First-principles data

r²SCAN+rVV10 run on tetragonal strontium platinum tin silicide (SrPtSn2Si) [I4mm, tetragonal] finished: ΔEf = -0.66 eV atom⁻¹
rev-vdW-DF2 run on orthorhombic RuPdCaSiGe [C2221, orthorhombic] finished: bulk modulus = 108 GPa